Calculations on a recoiling P atom in InP (F-43m) (bonded to 4 In, 144-atom cell at 0 K, kicked about 3° off [110], 33° from pointing at a bonded neighbour, on a line that passes 0.2 Å from the P atom 4.2 Å ahead, one trajectory after a recoil of 17.2 eV) with RPBE on r2SCAN geometries (remark: not checked against measurements) yield a trajectory's peak potential energy above that of the defect-free crystal of 12.09 eV.
With DFT-r2SCAN, we obtain for Sn at the (10-13)[1-210] symmetric tilt grain boundary in hcp Ru (1.5 solute atoms per nm²) (remark: this method missed its lab check) an E_seg at the most stable site (reference: most stable site in bulk Ru, negative = bound) of -0.82 eV.
Calculations on an O atom (bonded to 2 In and 1 Zn at 2.03 to 2.13 Å) in amorphous oxide of In and Zn in the atomic ratio 2:1 (pristine structure from quench run 8) with r2SCAN with semicore states (remark: such values missed their lab check; a learned potential made the glass) yield a ¹⁷O QCC (C_Q) of -4.47 MHz.
Calculations on Pca2₁ Hf₀.₅Zr₀.₅O₂ with an uncompensated oxygen-vacancy concentration of 3.12% of the O sublattice ((111)-oriented film at 0% epitaxial strain, biaxial, one Hf₁₆Zr₁₆O₆₂ special quasirandom structure, uniform switching through the t-phase) with r2SCAN+rVV10 (remark: this method missed its lab check; real films switch at far lower fields) yield an intrinsic E_c from the steepest slope of the path (forward) of 15.0 MV/cm and a theoretical intrinsic coercivity from the steepest slope of the polarization-reversal path, backward of 15.0 MV/cm.
Calculations on the surface reaction Ir(cyclo[C(CH₂CH₂)CHCHCHCH])(cod)(ads) → Ir(cod)(ads) + cyclo[C(CH₂CH₂)CHCHCHCH](ads) on Ir(100) (cod: 1,5-cyclooctadiene) with harmonic transition-state theory on optB88-vdW//rev-vdW-DF2 (remark: the same calculation in rev-vdW-DF2 missed its lab check on barriers; close to its periodic image, so may depend on the cell's size; the barrier may be far too high, as the path may not begin at the reactant's lowest pose; no saddle, as the path falls straight to the products) yield a log10 k_b (s⁻¹ per site, unit coverages) at 300 °C of -2.5.
Calculations on a C atom (in a molecule with no bond to the surface; bonded to H, N and 2 C; one of 2 alike) of intact adsorbed SiH3(NiPr2) on amorphous InGaZnO4 with 6.9 OH per nm² (coverage 0.86 per nm²) with HSE06 ΔSCF on r2SCAN+rVV10 geometries (remark: not checked against measurements; one small patch, and a learned potential made the glass; the surface is metastable, as it has a lower form) yield a core-level C 1s binding-energy shift (relative to C bonded to H, N and 2 C in gaseous SiH3(NiPr2)) of -0.68 eV.
Calculations on a single Ge atom adsorbed on Al(100) with r2SCAN+rVV10 (remark: this method missed its lab check on barriers) yield a hopping barrier along the easiest diffusion direction of 0.870 eV and an E_a for exchange with a surface atom of 0.835 eV.
With DFT-HSE06, we obtain for Ge on In's site next to Mg on In's site in bixbyite In2O3 (Ia-3) (charge +1, spin 1/2, on the In site with 6 O at a mean 2.18 Å and the In site with 6 O at a mean 2.19 Å, about C1 symmetry, nucleus: In with 6 O at 2.16 to 2.32 Å, 2.32 Å from the atom with the most spin) (remark: a lower, rearranged state exists) an e²Qq/h of ¹¹⁵In of 177 MHz, an EFG asymmetry parameter η of 0.49, a Voronoi atomic spin population ρ of -0.005 electrons, a N_s↑ − N_s↓ in the atom's PAW sphere of -0.002 electrons, an integrated p spin density inside the atomic PAW sphere of -0.004 electrons and a N_d↑ − N_d↓ in the atom's PAW sphere of -0.001 electrons.
Calculations on an S atom (in ClOS; bonded to O and Cl) of reacted SOCl2 (split into ClOS (on Si) and Cl (on Si)) on Si(111), with one H on each top Si atom (coverage 0.87 per nm²) with r2SCAN on r2SCAN+rVV10 geometries (remark: other products may be lower) yield a Bader charge on S in the ground state of 0.80 e.
Calculations on the reaction GeH2C4H9* → GeH3* + CH2C(CH3)2(g) (β-hydride elimination; the group's β H atom goes to the Ge atom that bore the alkyl) at the two atoms of one dimer (Ge-GeH2C4H9 and Ge-H) on otherwise H-covered Si(001)-2×1, with its top layer of Ge (computational cell spanning 2.36 nm^2) with HSE06-D3(BJ)//r2SCAN+rVV10 with a ωB97M-V cluster correction (remark: not checked against measurements) yield an activation energy of 3.59 eV and a reverse activation barrier E_a,r with respect to the adsorbed products of 2.60 eV.
With r2SCAN on HSE06 geometries, we obtain for a complex of C on the O site and Ge on the Al site in α-Al₂O₃ (R-3c, no. 167) (charge 0, spin 1/2, about C1 symmetry, nucleus: Al with 5 O at 1.85 to 2.03 Å and 1 C at 2.00 Å, 2.0 Å from the atom with the most spin) a ²⁷Al nuclear quadrupole coupling constant (NQCC) of -10.5 MHz and a Voronoi atomic spin population ρ of 0.019 electrons.
Calculations on the reaction Hf* + 4 F* + C2H6(g) → Hf vacancy + HfF3(C2H5)(g) + HF(g) at a top Hf atom (originally bonded to 6 F; already out on the surface, 6.3 Å from its lattice site) on F-covered monoclinic HfO₂(-111), 18.3 F atoms/nm² (1.31 nm² cell of a rebuilt version of the surface) with r2SCAN+rVV10 (remark: this method missed its lab check on which materials etch; the surface has many rebuilt forms, and lower ones may exist; the surface is metastable, as it has a lower form) yield a total reaction energy per atom removed of 4.94 eV.
With HSE06-D3(BJ)//r2SCAN+rVV10, we obtain for the etch step (*O)2Si(OH)2 + H2O(g) + H2O(g) → (*O)Si(OH)3 + *OH + H2O(g) (H2O breaking the Si-O back bond, with a second H2O as the proton's relay; once the site has reacted with 1 H2O) on α-quartz SiO₂(10-10) with a vicinal silanol density of 7.6 nm⁻² (lateral cell size: 1.31 nm²) a calculated E_g of the thin slab before reaction, surface states included of 7.45 eV, a vacuum-aligned HOMO level of the starting slab of -9.45 eV, a lowest unoccupied level of the slab relative to the vacuum level before reaction of -2.00 eV, a calculated band gap of the thin slab at the transition state, including surface states of 6.79 eV, a calculated thin-slab E_gap incl. surface states after reaction and desorption of any volatile product of 7.36 eV and a top of the slab's occupied states relative to vacuum at the end of the step, with any evolved gas removed of -8.79 eV.
With PBE0-D3(BJ)/SMD//B3LYP-D4, we obtain for Ga–As bond cleavage in GaCl₂(H₂O)-AsH₂ (a cluster model of GaAs) by HBr in aqueous solution (microsolvated by 3 additional H2O, c(preassociated etchant) = 1 mol/L, entering ligand first adds to the metal center) (remark: this method missed its lab check; includes the metal's uptake of water; the metal may hold too few waters) a Gibbs free energy of the first transition state (Ga–Br formation, Ga–O cleavage and H transfer) relative to the separated reactants at 25 °C of 37.8 kJ/mol, a relative Gibbs energy of intermediate 1 (bond intact, new group other than H2O on the metal center, 25 °C, separated reactants = 0) of -16.0 kJ/mol and a TS2 free energy referenced to the free reactants (H-transfer step, T = 25 °C) of 23.8 kJ/mol.
With r2SCAN+rVV10, we obtain for the band of the antisymmetric Si-C stretch of CH3 bonded to Si (mixed with the rock of CH3 bonded to Si; one mode per cell) at the reacting site after the step SiMe3(NMe2) → SiMe3* + NMe2* on pristine Au(111) slab (slab model with a cell area of 1.2 nm²) (remark: not checked against measurements; the real surface's full reconstruction is left out; the product may have lower forms) a surface-normal component of the infrared intensity per cell of 0.0 km/mol.
With PBEsol with a finer k-mesh on r2SCAN+rVV10 geometries, we obtain for a shorted capacitor of monoclinic (P21/c) HfO2 (001) between Ru(0001) electrodes (8 cation planes thick, clamped to the polar phase's lattice, twofold axis a along the polar phase's long axis, hcp Ru strained to fit the film, abrupt single-domain model) (remark: the same calculation in HSE06 missed its lab check; the electrode is strained by up to 6.4%) an n-type Schottky barrier height Φ_Bn (mean of the two interfaces) of 1.19 eV and a Φ_Bp (mean of top and bottom interfaces) of 2.85 eV.
Calculations on Mg on Si's site next to Si on C's site in 4H-SiC (P63mc) (4H polytype, charge +3, spin 1/2, on the quasi-cubic site of C and the quasi-cubic site of Si, about Cs symmetry, nucleus: Si with 4 C at 1.82 to 1.97 Å, 1 Mg at 2.39 Å and 3 Si at 2.45 to 2.49 Å, part of the defect, 4.29 Å from the atom with the most spin) with r2SCAN on HSE06 geometries yield a Voronoi atomic spin population ρ of 0.000 electrons.
With rev-vdW-DF2, we obtain for solid C12H27S3Sb (SMILES CC(C)(C)[S][Sb]([S]C(C)(C)C)[S]C(C)(C)C) (molecular crystal, space group P63, 2 formula units per primitive cell, an ordered model of a disordered crystal) (remark: this method missed its lab check on differences between like compounds; this functional's sublimation energies depend on the pseudopotentials) a heat of sublimation at 298 K of 127.3 kJ/mol.
Calculations on the gas-phase ligand metathesis Ir(hfac)(CO)₂ + Al(CH₃)₃ → Ir(CH₃)(CO)₂ + Al(hfac)(CH₃)₂ (hfac: hexafluoroacetylacetonate) with transition-state theory with Eckart tunneling on PBE0-D3(BJ)//ωB97X-D3(BJ) (remark: not checked against measurements; overstated, as the saddle lies below the reactants; the pair may be trapped as a complex) yield a log10 k_HPL at 100 °C (k in cm³/molecule/s) of -18.1, a log10 k_HPL at 200 °C (k in cm³/molecule/s) of -17.6, a log10 k_HPL at 300 °C (k in cm³/molecule/s) of -17.2 and a log10 k_HPL at 400 °C (k in cm³/molecule/s) of -16.9.
With harmonic transition-state theory on r2SCAN+rVV10//rev-vdW-DF2, we obtain for the reaction Ti(N(CH3)2)2Cl2* + H* → Ti(N(CH3)2)Cl2* + HN(CH3)2* on Si-terminated C54-TiSi2(111) precovered with 13.9 H per nm² (1.36 nm² cell) (remark: the same calculation in rev-vdW-DF2 missed its lab check on clean surfaces' barriers; the surface itself rearranges; the layer rearranges into a higher form than its reference, and a lower one may exist; may include a further rebuilding of the surface; the barrier may be too low, as DFT didn't follow the whole path; DFT didn't follow the whole path; may be too fast, as any rise to the separated fragments isn't counted) a log10 of the forward rate constant in s⁻¹ at 200 °C, per site at unit coverages of -2.9, a log10 of the forward rate constant in s⁻¹ at 300 °C, per site at unit coverages of -0.3 and a log10 of the forward rate constant in s⁻¹ at 400 °C, per site at unit coverages of 1.5.
Calculations on a Ga atom (with a share of the trapped electrons; neighbours O at 1.85, 1.94 and 1.99 Å; nearest metal Ga at 2.38 Å; 2.45 Å from the defect) at interstitial H (charge -1; as a hydroxyl; nearest metals Ga at 2.4 Å, Zn at 2.5 Å, Ga at 2.7 Å, Zn at 2.8 Å and Ga at 2.9 Å) in amorphous Ga-Zn oxide (Ga:Zn = 2:1) with LAK ΔSCF on r2SCAN geometries (remark: not checked against measurements; a learned potential made the glass; metals trap two of the electrons; includes a lasting rearrangement of the glass; without the cell's charged background, about 0.2 eV higher per unit of positive charge) yield a Ga 2p binding energy relative to the average for gallium in the defect-free film of -0.35 eV.
Calculations on the reaction Pb* + 2 F* + 2 HCl(g) → Pb vacancy + PbCl2(g) + 2 HF(g) at a top Pb atom (originally bonded to 7 F) on β-PbF2(111) (1.35 nm² cell) with ωB97M-V//r2SCAN+rVV10 (remark: r2SCAN+rVV10 missed its lab check on which materials etch; may include a rearrangement of the surface; the vacancy's form may be peculiar to r2SCAN+rVV10) yield a total reaction energy per atom removed of 2.05 eV.
With DFT-r2SCAN, we obtain for Co diffusion along the coincidence interface of Cu(111) with N-terminated TiN(111) (matched at 4:3 surface cells, rotated by 30°, TiN strained by -2.4% and -2.4%) (remark: this method missed its lab check; an idealized interface) a relative energy of substitutional Co, referenced to the most stable Co state there of 0.00 eV and a relative energy of the substitutional Co–vacancy pair on Cu sites, referenced to the most stable Co state there of 0.27 eV.
Calculations on the etch step (*N)ZrF3 + HCl(g) → *NH + ZrClF3(g) (HCl breaking the last Zr-N back bond; once the site has reacted with 2 HF; Zr in place of the reacting Si atom; the site also has a dative bond to *NH2) on β-Si₃N₄(0001) with NH₂ and NH coverages of 6.0 and 6.0 nm⁻² (lateral cell size: 1.50 nm²) with r2SCAN+rVV10 (remark: not checked against measurements; a lower adsorbed state, with the proton already passed, may exist) yield an E_ads of the reactant (negative if bound) of -0.37 eV.
With PBEsol + non-self-consistent spin-orbit coupling on rescaled r2SCAN geometries, we obtain for a free-standing (10-10) slab, 1.9 nm thick, of Pt₂Al₃ (P-3m1, no. 164) (16 atomic planes, both outermost planes Al, [1-210] transport at 300 K) (remark: not checked against measurements) a width-normalised Sharvin conductance G_Sh/W of 9.23 G₀/nm, a ballistic conductance per unit area of 0.378 ×10¹⁵ S/m², a specific ballistic conductance (G/A) divided by its bulk value of 0.790 and a ratio of electrical conductivity to that of the bulk for a common constant relaxation time of 0.720.
Calculations on the etch step (*Br)(*Sb)GaBr2 → the surface without it + GaBr3(g) (GaBr3 leaving; once the site has reacted with 3 Br2) on clean GaSb(110) (in-plane supercell area: 1.58 nm2) with HSE06-D3(BJ)//r2SCAN+rVV10 (remark: not checked against measurements) yield a ΔE to separated products, best site found of 1.39 eV.
With G0W0@ωB97X-D3(BJ)//ωB97X-D3(BJ), we obtain for gaseous IrH2F2 (name: difluorodihydridoiridium) (remark: not checked against measurements) an electron binding energy of occupied level 7, numbered downward from the highest with degenerate levels taken together of 14.4 eV, an electron binding energy of occupied level 8, numbered downward from the highest with degenerate levels taken together of 14.5 eV, an electron binding energy of occupied level 9, numbered downward from the highest with degenerate levels taken together of 14.6 eV, an electron binding energy of occupied level 10, numbered downward from the highest with degenerate levels taken together of 14.9 eV, an electron binding energy of occupied level 11, numbered downward from the highest with degenerate levels taken together of 15.2 eV and an electron binding energy of occupied level 12, numbered downward from the highest with degenerate levels taken together of 15.4 eV.
Calculations on a regular Si-Si bond with added F near the interface of SiO2 on Si0.5Ge0.5(001) strained to Si (1.6 Å into the Si0.5Ge0.5 from interface 1) with DFT-HSE06 (remark: one site in one model) yield a total spin magnetization in charge state +1 of 0.00 Bohr magnetons, a distance from the F atom to its nearest bonded neighbor, Si, in the +1 charge state of 1.788 Å and an IAO atomic charge of F for the defect in charge state +1 of -0.47 e.
With LAK on r2SCAN geometries, we obtain for an O atom (of a hydroxyl; neighbours In at 2.18 Å (which has 6 O), In at 2.29 Å (6 O), In at 2.56 Å (6 O); H at 0.975 Å; 0.97 Å from the defect) at interstitial H (charge +1; as a hydroxyl; nearest metals Zn at 2.5 Å, In at 2.6 Å, In at 2.7 Å, In at 2.9 Å and In at 3.1 Å) in amorphous oxide of In and Zn in the atomic ratio 5:1 (remark: such values missed their lab check; a learned potential made the glass) a ¹⁷O QCC (C_Q) of -5.99 MHz and an EFG asymmetry parameter η of 0.30.
With r2SCAN molecular dynamics, we obtain for the recoil ejection of C from the surface of diamond(111), with one H on each top C atom (kick along the outward normal to the C atom, which has 4 C-C bonds to the surface and lies 1.59 Å below the highest atom, 0.88 nm² cell at 0 K, one trajectory after a recoil of 25.55 eV) a C rise (t = 2.73 fs) of 0.54 Å, a C rise (t = 5.81 fs) of 1.07 Å, a C rise (t = 8.79 fs) of 1.51 Å, a C rise (t = 13.24 fs) of 2.04 Å, a C rise (t = 18.89 fs) of 2.54 Å and a C rise (t = 27.67 fs) of 3.02 Å.
Calculations on an In atom (neighbours O at 2.07, 2.08 and 2.09 Å; H at 1.71 Å; nearest metal Zn at 3.05 Å; 1.71 Å from the defect) at an O vacancy holding one H (charge -1; as H on metal; the missing O was bonded to 3 In and 1 Ga; nearest metals Ga at 1.6 Å, In at 1.8 Å, In at 2.3 Å, In at 2.7 Å and In at 3.4 Å) in a-InGaZnO (In:Ga:Zn = 3:1:1) with HSE06 on r2SCAN geometries (remark: such values missed their lab check, which had only other elements; a learned potential made the glass; metals trap two of the electrons, and in HSE06 such forms are almost never as stable as charge +1) yield a QCC C_Q for In-115 of -291 MHz and an EFG asymmetry parameter η of 0.19.
Calculations on HfS2 (P-3m1) with P on 5.56% of the S sites (1.7×10²¹ cm⁻³) (layered crystal in bulk form, ordered neutral dopants, lattice vectors from the r2SCAN+rVV10-relaxed undoped crystal) with r2SCAN+rVV10 (remark: not checked against measurements) yield an average linear lattice strain if the cell were allowed to relax of -0.511 %, a lattice strain Δc/c₀ at zero stress of -1.895 %, a relative linear expansion perpendicular to c expected on cell optimization of 0.181 %, a linear lattice dilation per unit dopant density of -3.09 Å3 and a calculated lattice-strain contribution to the doping-induced band gap change of -0.074 eV.